Calculated properties

- intermetallic Ir₄Al, (100) film, slab thickness ca. 9 Å, Miller indices {310} referred to the underlying cubic lattice: PBEsol unit-cell parameter a 3.843 Å, b-axis lattice constant 6.033 Å, mean nearest-neighbour (NN) spacing 2.596 Å, vertical distance between the top and bottom atoms 8.136 Å